Calculated properties

r²SCAN+D3(BJ) gives B on the Al site (B_Al) (site 2 of 4) in trigonal ordered In₀.₃₇₅Ga₀.₁₂₅Al₀.₅P (P3m1, no. 156) (1 of 12 replaced) a calculated maximum gap around the Fermi energy of 1.151 eV and a calculated E_gap (HOMO-LUMO) of 1.151 eV.
r2SCAN meta-GGA gives triclinic Pb3 S1 Se2 (P1̄, no. 2) a calculated maximum gap around the Fermi energy of 0.680 eV and a calculated E_gap (HOMO-LUMO) of 0.680 eV.